OH⁻ attack on SiH(SiH3)(OH)-H (a cluster representing silicon) with Si–H cleavage in water, 3 further explicit waters, etchant at 1 mol/L, associative path / B3LYP-D4/C-PCM (remark: this method missed its lab check) / Gibbs energy change at 25 °C on going from the structure at the foot of the ωB97M-V barrier to the one at its top 75.0 kJ mol⁻¹
otherwise H-terminated 4H-SiC(11-20), reaction SiCl2(g) + CH3* → CH2(SiHCl2)* (insertion in a surface bond) at a surface Si atom, a neighbouring C bears H, 1.07 nm² cell / rev-vdW-DF2//r2SCAN+rVV10 (remark: not checked against measurements; a higher saddle may lie on the way) / E(TS) − E(adsorbed reactants) 2.13 eV / energy of the transition state with respect to the infinitely separated reactants 1.46 eV / energy barrier in the reverse direction 3.05 eV / overall reaction barrier, taken as the largest uphill energy difference from any earlier to any later state 2.13 eV
Ni2Al3 (P-3m1), P trapped at a vacancy of Ni / r2SCAN+rVV10 on rescaled r2SCAN geometries (remark: not checked against measurements) / log10 of the vacancy concentration per host atom required to trap 50% of the P at 100 °C -13.5 / log10 of the vacancy concentration per host atom required to trap 50% of the P at 400 °C -7.6 / log10 of the vacancy concentration per host atom required to trap 50% of the P at 800 °C -4.9
silicon carbodiimide nitride (Si2CN4) (No. 41), K interstitial / HSE06 (remark: a lower state may be missing; the carriers may be the host's own; a further charge may be stable; this method missed its lab check) / sole stable charge state 1 e
clean Al(111), Cl atom (bonded to 2 Al of the surface) of reacted ClF3 (split into Cl (on Al) and 3 × F (on Al)), coverage 0.91 per nm² / PBEsol ΔSCF on r2SCAN+rVV10 geometries (remark: its lab check passed, but had no case like this; other products may be lower) / BE(Cl 2p3/2) relative to the Fermi edge with single-line experimental calibration 199.31 eV
gaseous Se(NH2)(NHtBu), name: amido(tert-butylamido)selenium / binary-encounter-Bethe (BEB) theory on Hartree-Fock orbitals with an ωB97M-V threshold (remark: this method missed its lab check) / total electron ionization (EI) cross-section maximum 19.1 Å²
sapphire (aluminum(III) oxide), defect pair of Zn replacing Al and F replacing O, charge -1, spin 1/2, about C1 symmetry, nucleus: Al with 6 O at 1.85 to 1.98 Å, 4.71 Å from the atom with the most spin / DD-PBE0 on HSE06 geometries (remark: this charge is never the stable one) / ²⁷Al CQ 2.18 MHz / net unpaired spin inside the atomic Voronoi polyhedron 0.009 electrons
clean GaN(10-10), ordered monolayer of the amine C12H27N (R-NH2 → RNH2*, R = dodecyl), 3.04 molecules per nm², 1 per cell / rev-vdW-DF2 (remark: protons moved, so the layer isn't quite the equation's product) / number of gauche torsions along the tails, Ng 0 per cell / average number of bonds formed with the substrate 1 per molecule / molecule–substrate bond length d(N–Ga) 1.90 angstrom
cyclo[CCHCHCHCH]* → cyclo[CCCHCHCH]* + H* step on η2-CuAl(001) (Al/Cu termination, axes b < c < a) / rev-vdW-DF2 (remark: not checked against measurements) / ΔrE for separately adsorbed species 0.37 eV
hydroxylated (101) face of α-cristobalite SiO2 with 4.9 OH nm⁻² present as single silanols, band of the O-H stretch of OH bonded to Hf and Si (one mode per cell) at the reacting site before the step O-Hf(OMe)3* + H2S → O-Hf(OMe)2(SH)* + MeOH (earlier: Hf(OMe)4 monomer binds at O-H and loses OMe as MeOH), 1.6 nm² cell / rev-vdW-DF2 (remark: not checked against measurements) / integrated IR absorption intensity per cell, polarised along the surface normal 14 km/mol
zinc-blende ZnSe (F-43m), In on Zn's site next to Li on Zn's site, charge 0, Cs symmetry, local vibrational mode: the 2nd highest of 3 / r2SCAN / fraction of the mode's kinetic energy localized on the defect's Li atom 0.94 / squared amplitude of the normalised mass-weighted eigenvector on a Se atom 2.46 Å from the defect Li, larger of 2 such values 0.03 / kinetic energy fraction of the mode localized on the smaller contributor of the 2 Se neighbors at 2.46 Å from the defect Li 0.03 / vibration angle of the defect's Li atom from a ⟨110⟩ direction 4 deg
pristine MgO(100), Cl atom (bonded to Si, and to Mg of the surface; Cl-Si 2.11 Å, Cl-surface Mg 2.75 Å) of intact adsorbed SiHCl3, coverage 0.71 per nm² / r2SCAN+rVV10 (remark: a bond of the surface opens) / height above the topmost non-hydrogen atom of the adsorbate-free surface 2.8 angstrom
amorphous In-Ga-Zn oxide (In:Ga:Zn = 2:1:2), Zn atom (bonded to 4 O; 2.80 Å from the defect) at an O vacancy holding one H (charge -1; as H on metal; the missing O was bonded to 1 Ga and 3 Zn; nearest metals Zn at 1.7 Å, Ga at 2.1 Å, Zn at 2.5 Å, Zn at 2.8 Å and In at 2.8 Å) / r2SCAN (remark: such values missed their lab check; a learned potential made the glass; it may ionize in a larger cell; metals trap two of the electrons, and in HSE06 such forms are almost never as stable as charge +1) / C_Q(⁶⁷Zn) -22.8 MHz / electric field gradient asymmetry parameter 0.81
MgF2 (bulk) (P42/mnm), etch reaction MgF2(s) + H(Me2amd)(g) → MgF(Me2amd)(g) + HF(g) (Me2amd = N,N'-dimethylacetamidinate) / ωB97M-V//r2SCAN+rVV10 (remark: only r2SCAN+rVV10 has a lab check's verdict) / energy of the overall reaction per atom removed 4.13 eV
hydrogen interstitial defect in a-In-Si-O, In/Si = 14/1, 152-atom sample no. 4, Fermi level at the conduction band minimum, against ½H2 / r2SCAN (remark: a learned potential made the glass; the activation energy is too high, to judge by measurements on In-Ga-Zn oxides) / E_f + Em (lowest formation energy, long-range migration barrier), q = +1 -0.30 eV
parallel MgBr2 homobilayer with the stacking sequence AbC BcA, sites lettered from the bottom, anions in capitals / rev-vdW-DF2 (remark: not checked against measurements) / valence band edge referenced to the upper vacuum level -7.486 eV / conduction band minimum relative to the top vacuum level -2.943 eV